DFT results

[r2SCAN+rVV10] Hg18GeS20 (P-42m, #111): magnetic moment = 0.00 μ_B/atom
[r2SCAN+rVV10] Cs3CuWS5 (P2_1/m, #11): magnetic moment = 0.00 μ_B/atom
[r2SCAN+rVV10] CaDy2O4 (Fd-3m) (remark: 4f moments left out): magnetic moment = 0.00 μ_B/atom
[DFT-r2SCAN] Y2RuPd (P4/mmm, #123): magnetic moment = 0.00 μ_B/atom
[DFT-r2SCAN] TlNiTi2S6 (P-31m, #162) (remark: the magnetic order is undecided): magnetic moment = 0.10 μ_B/atom
[DFT-r2SCAN] La3Th2Ti2N8 (C2/m, #12): magnetic moment = 0.00 μ_B/atom
[r2SCAN+U] BaFeSi3O9 (Ama2, #40): magnetic moment = 0.00 μ_B/atom
[DFT-r2SCAN] MoRu2 (P63/mmc): magnetic moment = 0.00 μ_B/atom